First-principles data

monoclinic ZrO$_2$, C-for-O substitution paired with an Y-for-Zr substitution, charge 0, spin 1/2, on the O site with 3 Zr at a mean 2.09 Å, about C1 symmetry, nucleus: Y with 6 O at 2.17 to 2.36 Å and 1 C at 2.87 Å, part of the defect, 2.87 Å from the atom with the most spin | r²SCAN on HSE06 geometries | ∫(ρ↑ − ρ↓) dV over the atom's Voronoi cell: 0.001 electrons
free-standing monolayer 1H-MoS$_2$ with one Re_Mo substitutional defect and one adsorbed Nb atom | RPBE on r²SCAN+rVV10 geometries (remark: the same calculation in r2SCAN+rVV10 missed its lab check; a lower state that displaces an atom of the sheet isn't counted) | E$_b$ at the lowest-energy site, relative to the free atom (positive = bound): 4.15 eV | energy relative to an adatom on the pristine sheet at its deepest site: -1.99 eV
diffusion of the interstitial H along the coincidence interface of Si-terminated NiSi2(111) with Ti-terminated TiN(111), 7:12 lattice match, 10.9° rotation, strains of -2.8% and -2.8% in TiN | GGA-PBEsol (remark: the same calculation in r2SCAN missed its lab check; an idealized interface) | activation energy for migration along [-101]: 1.03 eV | activation energy for migration along [1-21]: 1.03 eV | excess migration barrier over bulk for the easiest direction: 0.62 eV | migration barrier in the easiest direction minus the bulk's, plus the segregation energy: -1.12 eV
a Si dangling bond (backed by three N) with added SH near the interface of Si3N4 on the polar faces of GaN, 1.0 Å into the amorphous Si3N4 from interface 2, the N face, (000-1), of GaN against Si3N4 | TASK (remark: one site in one model; shallow levels aren't counted; a lower structure may be missing; the passivant also bonds to other atoms; the passivant doesn't stay bonded at the defect; the defect moves or rebonds away from this site; a nearby site is lower; a lower state of another sort isn't counted) | stable charge state q at E$_F$ = E$_V$ (GaN): 4 e | lowest-energy charge state with the Fermi level at the GaN CBM: 0.00 e
bilayer of H-WSTe (S-W-Te from the bottom) in AbA CaC stacking, stacking written from the bottom layer up, anion sites capitalized | r²SCAN+rVV10 (remark: rough, as the gap is nearly or fully closed) | perpendicular distance between facing atomic planes of neighbouring layers: 3.400 angstrom | rigid-layer shear mode frequency: 12.0 cm-1 | LB mode frequency (rigid-layer approximation): 24.7 cm-1
oxidation of the Ge–Si bond in GeH$_3$-SiH$_3$ (a cluster model of SiGe) by aqueous H$_2$O$_2$ in the presence of NH$_3$, stepwise oxidation by 1 molar preassociated etchant with 3 added explicit waters | ωB97M-V/SMD//B3LYP-D4 (remark: this method missed its lab check; the change with temperature is unreliable; ωB97M-V's barriers for Ge and SiGe are far above those from measured etch rates) | activation free energy at 80 °C (largest rise from the reactants or any earlier minimum): 91.8 kJ/mol | log10 k (Eyring, per bond, k in s⁻¹, 80 °C, 1 M preassociated etchant): -0.7
the reaction Mo((CH3)3CN)2Cl2* + O* → Mo(CH3C(CH2)(CH3)N)((CH3)3CN)Cl2* + OH* on Mo(110) precovered with 9.1 O per nm², 1.75 nm² cell | harmonic transition-state theory on rev-vdW-DF2 (remark: this method missed its lab check on clean surfaces' barriers; an adsorbed state may be short-lived; it may split as it lands; may be too fast, as any rise to the separated fragments isn't counted) | lg(k$_f$/s⁻¹) at 200 °C, site-normalised, unit coverages: -4.9 | lg(k$_f$/s⁻¹) at 300 °C, site-normalised, unit coverages: -2.1 | lg(k$_f$/s⁻¹) at 400 °C, site-normalised, unit coverages: 0.0
amorphous-phase Ga$_2$O$_3$, O atom (neighbours Ga at 1.82 Å (which has 4 O), Ga at 1.97 Å (6 O), Ga at 1.98 Å (5 O)), defect-free, melt-quenched sample 5, broadened by 1 eV, energy scale aligned to the experimental peak of ZnO | r²SCAN with half a core hole (remark: such values missed their lab check; a learned potential made the glass) | O K-edge absorption onset at a cross section of 0.25 Mb: 532.70 eV | centroid energy of the O K-edge absorption spectrum between 528 and 548 eV: 539.40 eV | photon energy of the 1st of 3 absorption maxima at the oxygen K edge: 536.6 eV | O K-edge XAS peak position (peak 2 of 3): 539.6 eV | photon energy at the 3rd of 3 O K-edge absorption maxima: 541.8 eV
3C-SiC, Pt-for-Si substitution, 3C polytype, charge 0, spin 1, about Cs symmetry, nucleus: Si with 4 C at 1.84 to 1.88 Å, 3.13 Å from the atom with the most spin | PBEsol on HSE06 geometries (remark: the ground state is unsure) | ∫(ρ↑ − ρ↓) dV over the atom's Voronoi cell: 0.027 electrons
amorphous InGaZnO_x (In/Ga/Zn molar ratio 3/1/1), O atom (bonded to 2 In and 1 Ga; 2.74 Å from the defect) at interstitial H (charge -1; as H on metal; nearest metals In at 1.7 Å, Ga at 2.4 Å, Ga at 2.9 Å, In at 2.9 Å and In at 3.2 Å) | HSE06 on r²SCAN geometries (remark: such values missed their lab check; a learned potential made the glass; usually not the lowest form at this charge) | C_Q(¹⁷O): -3.40 MHz
hydroxyl-covered (0001) face of alpha-Al$_2$O$_3$ with 15.3 bridged OH groups/nm², band of the O-H stretch of hydrogen-bonded OH bonded to two Al and Ru (the lower in wavenumber of 2 such; one mode per cell) at the reacting site after the step O-H* + RuCp2 → O-Ru(C5H5)* + CpH, A$_{cell}$ = 1.4 nm² | rev-vdW-DF2 (remark: such values missed their lab check in r2SCAN+rVV10; the product may have lower forms) | harmonic vibrational wavenumber ν̃: 3346 cm-1
adsorbate-free β-Si$_3$N$_4$(0001), C atom (bonded to 2 H, N and C; C-N 1.46 Å, C-C 1.53 Å; one of 3 alike) of intact adsorbed Zr(NEtMe)4, θ = 0.67 nm⁻² | PBEsol ΔSCF on r²SCAN+rVV10 geometries (remark: not checked against measurements; the surface is metastable, as it has a lower form; partly dissociated, with a bond stretched by over 18%) | C 1s BE shift vs. the C bonded to C, N and 2 H in tetrakis(ethylmethylamino)zirconium vapour: 0.58 eV